We ran HSEsol on MgAuScO3 (R3m) and found that its computed minimum vertical gap between the valence and conduction bands is 3.08 eV, its computed band gap with SOC is 2.82 eV, its crystal density is 6.79 g/cc and its energy above the convex hull of competing phases is 43 meV per atom.
We ran HSE06+D3 on Mo2SeS3 (P3m1) and found that its average volume per atom is 17.1 Å^3/atom.
We ran DFT-r2SCAN on monoclinic ZrO2 (#11) and found that its crystal density is 5.73 g/cc, its energy above the convex hull of competing phases is 38 meV per atom and its energy of cohesion is 7.50 eV atom⁻¹. Measurements on ZrO2 (monoclinic, P21/c) find a density of 5.83 g/cm³. Measurements on ZrO2 (phase not stated) find a cohesive energy of 7.7 eV per atom (heat of atomization, solid oxide).
We ran DFT-r2SCAN on monoclinic AgTa2Re2O12 (#5) and found that its crystal density is 7.67 g/cc, its energy of cohesion is 6.11 eV atom⁻¹ and its D(E_F) is 0.164 per eV per atom.
When orthorhombic TaWTcC2N (#38) is calculated with DFT-r2SCAN, the E_f is -0.46 eV atom⁻¹.
When interstitial H in half-Heusler TiPtSn (F-43m) is calculated with r2SCAN, against HSE06's band edges, the donor ionization energy is 0.42 eV, the energy of the defect's acceptor level (E_VBM = 0) is 0.89 eV and the ionisation energy of the defect's deepest level with respect to the closer band edge is 0.42 eV.
We ran DFT-r2SCAN on Lu3TaO7 (P21/c) and found that its crystal density is 9.72 g/cc, its energy above the convex hull of competing phases is 4 meV per atom and its energy of cohesion is 7.39 eV atom⁻¹.
When orthorhombic Y3Ge4 (#63) is calculated with DFT-r2SCAN, the crystal density is 5.96 g/cc, the energy above the convex hull of competing phases is 1 meV per atom, the energy of cohesion is 4.85 eV atom⁻¹ and the D(E_F) is 0.28 per eV per atom.